Compound	Space group	Case	Theory	Remark	Formation energy [eV/atom]
C5H5NSe3	P-1, No. 2	-	rVV10	-	0.14
TaPCl	Cm, No. 8	-	MS0	doubtful: it includes the strain energy of another functional's geometry	-0.51
Ag12Sn2BiP	I4/mmm, No. 139	-	MACE-MPA-0 (machine-learned potential)	-	0.06
SrTiNiAs2	F222, No. 22	-	MACE-MPA-0 (machine-learned potential)	-	-0.82
Mn2Pt3	I4/mmm, No. 139	-	DFT-PBEsol	not the ground state	-0.23
NbMnIn	P63/mmc, No. 194	-	DFT-r2SCAN	-	-0.07
TaRu2P2	P-3m1, No. 164	-	SevenNet-l3i5 (machine-learned potential)	-	-0.70
BaAg2SnTeS2Se	P1	-	DFT-HSE06	doubtful: it includes the strain energy of another functional's geometry	-0.79
TaTiN	P4/nmm	-	RPA@r2SCAN	-	-0.82
MgHfRh4Zn2	P4/mmm, No. 123	-	DFT-PBEsol	-	-0.65
CsCdBiBr6	P312, No. 149	-	TM	-	-1.22
CsMgF3	Pm-3m	started as P4/mbm	RPA@r2SCAN	-	-3.46